1. alpha-neodymium metaborate, (010) slab, slab thickness = 8.0 Å: PBEsol E_vac − E_VBM 5.92 eV
2. In2TeS4 in I4/m, (100) slab, slab thickness = 10.9 Å: HISS+SOC E_vac − E_VBM 7.12 eV
3. La3NPSb in P21/m, (110) slab, slab thickness = 11.5 Å: HSE06 E_vac − E_VBM 3.72 eV
4. Si2Se, two-dimensional crystal: r2SCAN E_vac − E_VBM 4.92 eV